Within PBEsol ΔSCF on r²SCAN+rVV10 geometries, a surface Co atom (bonded to 7 Si, and to C of the adsorbate; 1.2 Å below the adsorbate-free surface's top heavy atom) beside intact adsorbed W(CO)6 on clean Si-Co-Si trilayer-terminated CoSi2(111) (at a coverage of 0.91/nm²) (remark: its lab check passed, but had no case like this; partly dissociated, with a bond stretched by over 18%; its calibration, in a metal, may not carry over; at best metastable, as a reacted form is lower) is found to have a Co 2p3/2 core-electron binding energy (CEBE) from E_F on a scale anchored to one measured line of 778.62 eV.
Within RPBE ΔSCF on r²SCAN+rVV10 geometries, a surface Co atom (bonded to 9 Co, and to S of the adsorbate; 0.1 Å above the adsorbate-free surface's top heavy atom; one of 2 alike) beside reacted MeSH (split into CH3S (on Co) and H (on Co)) on bare Co(0001) (coverage 1.19 per nm²) (remark: its lab check passed, but had no case like this; its calibration, in a metal, may not carry over; other products may be lower; about the mean of a spin-split line) is found to have a Co 2p3/2 core-electron binding energy (CEBE) from E_F on a scale anchored to one measured line of 778.16 eV.